Calculated properties

Formula, Space group, System, Method, Remark, Result
gallium nitride (GaN), -, "pair made of Fe substituting for Ga and F in an interstitial position, total magnetic moment 3 μB for q = +1 and 4 μB for q = 0, metastable configuration at q = +1", HSE, the same atoms are lower as another defect; the pair isn't bound at some charges; one charge would lose its carrier to a band; such values missed their lab check, "effective vibrational energy ħΩ of the charge +1 state along the +1/0 configuration coordinate 31 meV; Franck–Condon shift d_FC in charge state 0, from the geometry of charge state +1 0.35 eV; Huang–Rhys factor in charge state 0, starting from the geometry of charge state +1 6.6; effective vibrational energy ħΩ of the charge 0 state along the +1/0 configuration coordinate 40 meV; emission bandwidth at 0 K for electron capture by a center of charge +1 0.36 eV"
carbon (C), No. 227, "substitutional Y impurity, charge +2, spin 3/2, about C3v symmetry, nucleus: Y with 12 C at 2.00 to 2.61 Å, part of the defect, 2.0 Å from the atom with the most spin", HSE, "hardly checked against measurements for such a metal; the ground state is unsure; the orbital term is left out, and may be large; the isotropic part lacks core polarization", smallest-magnitude principal value of the ⁸⁹Y hyperfine tensor -179 MHz; intermediate-magnitude principal component of A(⁸⁹Y) -193 MHz; ⁸⁹Y hyperfine A-tensor eigenvalue of largest magnitude -193 MHz
amorphous In-Ga oxide (In:Ga = 3:1), -, "O atom (bonded to 3 In; 3.63 Å from the defect) at an O vacancy holding two H (charge +2; as one H on metal and a hydroxyl; the missing O was bonded to 3 In and 1 Ga; nearest metals In at 2.1 Å, Ga at 2.2 Å, In at 2.2 Å, In at 2.5 Å and In at 3.4 Å)", r²SCAN, such values missed their lab check; a learned potential made the glass, C_Q (e²qQ/h) of ¹⁷O 4.49 MHz; asymmetry η_Q of the quadrupole coupling tensor 0.50
an As vacancy near the interface of pseudomorphic Al0.25Ga0.75As on GaAs(001), -, "0.7 Å into the GaAs from interface 1, at a site bonded to 4 Ga", TASK, one site in one model; a metastable level in HSE06; the defect moves or rebonds away from this site; not converged with the cell's size; the same calculation in HSE06 missed its lab check, -1/-2 CTL relative to the GaAs VBM 1.02 eV; -2/-3 CTL relative to the GaAs VBM 0.59 eV
Si2N2O, Cmc21, "F on O's site, net spin 1 μB at charge 0 and 0 μB at charge -1, in a metastable form at charge 0", DD-r2SCAN, one charge is never the lowest (negative U); it has rearranged away from the named sites; such values missed their lab check, "photon energy of vertical emission on electron capture at charge 0, if radiative 0.60 eV; vertical photoionization energy for electron emission from charge state -1 6.34 eV; vertical photoluminescence energy for hole capture at charge -1 1.71 eV; vertical photoionization energy for hole emission from charge state 0 7.45 eV"
"Sc+P co-substituted Hf0.5Zr0.5O2 with the tetragonal P42/nmc structure (cation-site fractions: 9.38% Sc, 9.38% P)", -, "relaxed lattice parameters and positions (zero stress), one Hf13Zr13Sc3P3O64 SQS, no configurational averaging", HSE06 on r2SCAN+rVV10 geometries, "the same calculation in r2SCAN+rVV10 missed its lab check; the tetragonal cell is distorted, and is tetragonal only on average", energy relative to the polar orthorhombic Pca2_1 phase -140.6 meV per formula unit
reaction of Sn(OH)2Cl2 with H2O to form Sn(OH)3Cl and HCl in the gas phase, -, -, PBE0-D3(BJ)//ωB97X-D3(BJ), the same calculation in ωB97M-V missed its lab check on activation energies; the saddle lies below the separated products, enthalpy of the singlet transition state relative to the separated reactants at 298 K 31.4 kJ mol⁻¹
rhombohedral LAO, -, "pair made of Sr substituting for La and H in an interstitial position, charge 0, C1 symmetry, local vibrational mode: the highest of 3, mainly a stretch of O-H", HSE06 at r2SCAN's lattice, "rough, as the stretch pulls hard on its neighbours", harmonic vibrational wavenumber 3382 1/cm
ZrCp2Cl2 adsorbed on Al-terminated D023-ZrAl3(110), -, -, rev-vdW-DF2, this method missed its lab check on binding energies, "harmonic ΔG_ads at 200 °C, 10 Pa 0.36 eV; harmonic ΔG_ads at 300 °C, 10 Pa 0.63 eV; harmonic ΔG_ads at 400 °C, 10 Pa 0.89 eV"
niobium nitride (NbN), No. 187, "Cl hopping between interstitial positions, parallel to [001], the direction of highest diffusivity, in Cl2 gas at 1 bar, treated as a dilute solid solution with no compound phases, at equilibrium Cl replaces one N and pushes it off its site", r2SCAN+rVV10 + harmonic transition-state theory on rescaled r2SCAN geometries and vibrations, "not checked against measurements; the small cell strains the interstitial, raising its energy; the small cell strains the saddle, raising its energy; a lower path may have been missed; reaching this path from the most stable site may cost more", "log10 P (permeability in atoms/m/s, T = 100 °C) -139.1; log10 P (permeability in atoms/m/s, T = 400 °C) -69.2; log10 P (permeability in atoms/m/s, T = 800 °C) -36.8"
RhO(CH2CHCH2)(ads) → Rh(CH2CHCH2)(ads) + O(ads) on the Rh(100) surface, -, -, RPBE//rev-vdW-DF2, -, transition-state energy relative to the adsorbed reactant 0.03 eV
"hydroxylated anatase TiO2(001), with 4.7 terminal OH per nm²", -, "Xe atom (no bond to the surface) of reacted XeF2 (split into Xe (with no bond to the surface) and 2 × F (on Ti)), coverage 0.78 per nm²", r2SCAN on r2SCAN+rVV10 geometries, the real surface's full reconstruction is left out; other products may be lower, "Bader effective charge of xenon in the ground state 0.02 e; Q_Bader of Xe (final state, incl. core-hole charge) 0.98 e; adsorbate's uptake of Bader electrons in response to core ionisation (overstates the charge transfer) 0.10"
a-In-Zn-O (cation ratio In:Zn = 1:1), -, "Zn atom (bonded to 4 O; 2.85 Å from the defect) at an O vacancy with one H 2.3 Å away (charge -1; as H on metal; the missing O was bonded to 1 In and 3 Zn; the metals nearest to the vacant site are In at 1.9 Å, Zn at 2.0 Å, Zn at 2.2 Å, Zn at 2.2 Å and In at 3.0 Å)", r²SCAN, "not checked against measurements; a learned potential made the glass; it may ionize in a larger cell; metals trap two of the electrons, and in HSE06 such forms are almost never as stable as charge +1; without the cell's charged background, about 0.2 eV higher per unit of positive charge; with the core hole its sign may differ", "Zn 1s binding energy shift without final-state effects, relative to the Zn average in the defect-free film 0.09 eV; initial-state ΔBE(Zn 1s) vs. the same atom without the defect 0.00 eV"
reactant complex of the gas-phase abstraction Rh(EtCp)(chd) + OH → Rh(cyclo[C(CH2CH2)CHCHCHCH])(chd) + H2O, -, "doublet; chd: 1,3-cyclohexadiene", ωB97M-V//ωB97X-D3(BJ), not checked against measurements, "enthalpy minus the summed enthalpies of the isolated reactants, all at 298 K -72.6 kJ mol⁻¹"
Mn monomer on bare ZrN(100), -, -, r2SCAN+rVV10, this method missed its lab check on metal adatoms; the program warned about an electronic state, adsorption energy relative to the free atom (negative = bound) -2.100 eV
α-cristobalite SiO2(101) with a single-silanol density of 4.9 nm⁻², -, "band of the torsion of OH bonded to Si (mixed with the Hf-C stretch of CH3 bonded to Hf; one mode per cell) at the reacting site after the step O-H* + HfCp2Me2 → O-Hf(C5H5)2Me* + CH4, slab model with a cell area of 1.6 nm²", r2SCAN+rVV10, not checked against measurements; the product may have lower forms, IR intensity per cell with the field normal to the surface 15 km/mol
CH3 adsorbed on Al-terminated Al3Ti(110) precovered with 10.7 C per nm², -, 1.4 nm² cell, RPBE//rev-vdW-DF2, the same calculation in rev-vdW-DF2 missed its lab check on clean surfaces; the surface itself rearranges; the layer rearranges into a lower form than its reference; the layer has a lower arrangement that the search missed; may include a further rebuilding of the surface, "surface binding energy of the adsorbate, E_b (negative if bound) -2.65 eV; adsorption energy relative to that on the clean surface (positive = destabilized) -1.04 eV"
gas-phase ligand exchange between TaH2Cl3 and BH3 to form TaH3Cl2 and BH2Cl, -, -, collision-limit rate theory on r2SCAN-D4//ωB97X-D3(BJ), "not checked against measurements; no saddle was found, and the real rate may be far lower; the pair may be trapped as a complex", upper bound on log10(k_∞/cm³ molecule⁻¹ s⁻¹) at 100 °C -16.4; upper bound on log10(k_∞/cm³ molecule⁻¹ s⁻¹) at 200 °C -14.6; upper bound on log10(k_∞/cm³ molecule⁻¹ s⁻¹) at 300 °C -13.5; upper bound on log10(k_∞/cm³ molecule⁻¹ s⁻¹) at 400 °C -12.6
activated complex through which MoOF4 and SiCl4 exchange ligands in the gas phase to form MoOClF3 and SiCl3F, -, reaction path with spin multiplicity 1, ωB97X-D3(BJ), -, breaking Mo–F bond length 2.01 Å; breaking-bond Mo-F MBO 0.48; breaking Si–Cl bond length 2.14 Å; breaking-bond Si-Cl MBO 0.87; Mo···Cl separation in the nascent bond 2.60 Å; Mayer bond order of the developing molybdenum–chlorine bond 0.52
V2N, P-31m, "Be on V's site, rich limits set by the pure elements or spontaneous vacancies, ignoring other compounds", optB86b-vdW on r2SCAN geometries, not checked against measurements, "solution energy of Be under V-rich conditions, relative to bulk Be 1.79 eV; solution energy of Be under N-rich conditions, relative to bulk Be 0.14 eV"
RuCl2(CO)3(ads) → RuCl2(CO)2(ads) + CO(ads) on the Al-terminated (100) surface of RuAl at a CH3 precoverage of 5.6 nm⁻², -, periodic surface cell of 1.07 square nanometres, rev-vdW-DF2, "this method missed its lab check on clean surfaces' barriers; the layer rearranges into a higher form than its reference, and a lower one may exist; any barrier to entering the layer is left out", saddle-point energy with respect to the gaseous reactant -1.69 eV
bare Ta(110) surface, -, "reaction Cl* + SiMe3* → SiMe3Cl (ligand's removal by a reducing agent's fragment; following SiMe3Cl → SiMe3* + Cl*; the grafted Si is bonded to three Ta of the surface), 1.23 nm² simulation cell", r2SCAN+rVV10, -, "zero-point energy difference between transition state and initial state 0.03 eV; ZPE correction to the reaction energy, with separated products as the final state 0.03 eV"
monolayer PtSe2 on a polar monolayer of CuGaP2Se6, -, "√3×√3 on 1×1 cells, rotated by 30°, the polar layer strained to fit, as the polar layer's dipole switches from away from PtSe2 to toward it", HSE06 on r2SCAN+rVV10 geometries, not checked against measurements, ΔVBO (PtSe2 VBM − polar-layer VBM) -0.326 eV; change in conduction band offset (PtSe2 CBM minus polar-layer CBM) -0.513 eV; Δ[⟨φ⟩(PtSe2 atoms) − ⟨φ⟩(polar-layer atoms)] 0.421 V
bilayer of GaSe-type Ga2SeTe (Se-Ga-Ga-Te from the bottom) midway between AbbA BaaB and AbbA CbbC stacking, -, "stacking listed bottom to top, anions in uppercase", HSE06-D3(BJ) on r2SCAN+rVV10 geometries, not checked against measurements, dipole potential step (upper vacuum relative to lower vacuum) 665.4 mV
rutile germania, -, "pair made of Si substituting for Ge and a Ge-site vacancy, charge -2, spin 1, about C1 symmetry, nucleus: O with 1 Si at 1.80 Å and 1 Ge at 1.93 Å, 4.16 Å from the atom with the most spin", r2SCAN on HSE06 geometries, -, atomic spin population (Voronoi partitioning) 0.786 electrons
amorphous SrTiO3 with one added Rh atom, -, "q = +1, midgap Fermi level, mean over the most stable site in each supercell", DD-PBE0 on r2SCAN geometries, not checked against measurements; a learned potential made the glass, dissolution energy with respect to a free Rh atom -3.59 eV
gas-phase protolysis NbH3Cp2 + HCOOH → NbH2(HCOO)Cp2 + H2, -, -, ωB97M-V//ωB97X-D3(BJ), -, Eckart κ(T) for the highest transition state at T = 100 °C 1.1; Eckart κ(T) for the highest transition state at T = 200 °C 1.1; Eckart κ(T) for the highest transition state at T = 300 °C 1; Eckart κ(T) for the highest transition state at T = 400 °C 1
"thermal ALD of Ti5Si3 onto the (0001) surface of Ti5Si3, Si/Ti-terminated, from Ti[N(CH3)2]4, SiCl4 and H2 in sequence", -, "doses: 10 Pa for 2 s then 100 Pa for 10 s then 100 Pa for 10 s, with 5 s purges", a mean-field microkinetic model on optB88-vdW//rev-vdW-DF2 (worse than guessing on published processes), "this model missed its lab check; the model has no sink for the precursor's carbon, so any that stays limits growth; some by-products' volatility is assumed; etching, with solid C favoured; that may be false, as this functional puts deposition too far uphill; the amount may depend on the film's assumed reach", net Si loading per cycle at T = 400 °C -5.6 atoms/nm²; net Ti loading per cycle at T = 400 °C -9.4 atoms/nm²
Mo substituting for Si at the Σ5 (310)[001] symmetric tilt grain boundary of fluorite CoSi2, -, boundary loaded with 1.12 solute atoms per nm², r²SCAN, not checked against measurements; a lower structure may exist, "segregation energy at the most favourable site relative to the corresponding bulk CoSi2 site, negative if bound -0.90 eV"
amorphous InGaZnO_x (In/Ga/Zn molar ratio 3/2/1), -, "In atom (bonded to 6 O; 3.95 Å from the defect) at an O vacancy holding one H (charge -1; as H on metal; the missing O was bonded to 2 In, 1 Ga and 1 Zn; nearest metals Zn at 1.8 Å, Ga at 2.0 Å, In at 2.2 Å, In at 2.6 Å and In at 3.3 Å)", r²SCAN, "not checked against measurements; a learned potential made the glass; it may ionize in a larger cell; metals trap two of the electrons, and in HSE06 such forms are almost never as stable as charge +1; includes a lasting rearrangement of the glass; without the cell's charged background, about 0.2 eV higher per unit of positive charge; with the core hole its sign may differ", "In 1s binding energy shift without final-state effects, relative to the In average in the defect-free film 0.05 eV; initial-state ΔBE(In 1s) vs. the same atom without the defect 0.03 eV"
an O vacancy with added N near the interface of amorphous HfO2 on amorphous InGa3Zn2O8, -, 1.4 Å into the amorphous InGa3Zn2O8 from interface 1, TASK, one site in one model; a metastable level in HSE06; the glass itself may hold the carrier; includes a wider rearrangement of the stack; an unsure charge correction; the same calculation in HSE06 missed its lab check, "trap energy E_T − E_V for the +2/+1 transition, with respect to the a-InGa3Zn2O8 valence band 0.94 eV"
decomposition of MoO2Br2* to MoO2Br* + Br* over silicon-terminated Mo3Si(110) with preadsorbed iodine (5.9 atoms/nm²), -, periodic surface cell of 1.35 square nanometres, harmonic transition-state theory on r2SCAN+rVV10//rev-vdW-DF2, "the same calculation in rev-vdW-DF2 missed its lab check on clean surfaces' barriers; the barrier may be far too high, as the path may not begin at the reactant's lowest pose; the layer rearranges into a higher form than its reference, and a lower one may exist; only an estimate, as no saddle converged; may be too fast, as any rise to the separated fragments isn't counted", "log10 of the reactive sticking coefficient at 300 °C, neglecting site blocking by the layer -3.4"